We ran PBEsol ΔSCF on HSE06+D3(BJ) geometries on a Si atom (bonded to 4 O at 1.61 to 1.62 Å; 7.1 Å into the amorphous SiO2 from the interface) in a stack of amorphous SiO2 on monolayer MoS2 (remark: atoms' shifts narrowly missed their lab check; one small model of the interface; the frozen core made Si's shifts 12% too large in test molecules) and found that its ΔEB(Si 2p) referenced to the average line position inside the a-SiO2 layer is -0.08 eV, its initial-state Si 2p core-level shift with respect to the average line position inside the a-SiO2 is -0.08 eV and its ΔBE(Si 2p) from final-state screening (vs. a-SiO2 interior average) is 0.00 eV.
We ran PBEsol ΔSCF on r2SCAN geometries on a Si vacancy in sinoite (disilicon dinitride oxide) (charge 0, atom: Si with 1 O at 1.65 Å, 2 N at 1.74 to 1.78 Å and 1 Si at 2.49 Å, 1.5 Å from the defect) (remark: such values missed their lab check; the frozen core may make Si's shifts 10 to 20% too large) and found that its Si 2p core-electron binding energy shift (ΔCEBE) relative to the pristine lattice is -0.36 eV.
When a defect pair of N substituting for O and Si substituting for In in bixbyite diindium trioxide (charge 0, on the In site with 6 O at 2.13 to 2.23 Å, atom: Si with 3 O at 1.71 to 1.72 Å and 1 N at 1.72 Å, part of the defect) is calculated with PBEsol ΔSCF on r2SCAN geometries (remark: such values missed their lab check; the frozen core may make Si's shifts 10 to 20% too large), the Si 2p core-level binding energy shift relative to substitutional Si on the In site in charge state +1 is -1.22 eV.
When a Si atom (bonded to 1 O at 1.65 Å and 3 C at 1.87 to 1.91 Å; 0.7 Å into the 4H-SiC from the interface at the Si face (0001) of 4H-SiC) in a stack of SiO2 on 4H-SiC(0001) and (000-1) (model 4) is calculated with r2SCAN ΔSCF on HSE06 geometries (remark: atoms' shifts narrowly missed their lab check; one small model of the interface; the frozen core made Si's shifts 12% too large in test molecules), the ΔBE(Si 2p) vs. the 4H-SiC interior mean is 0.64 eV.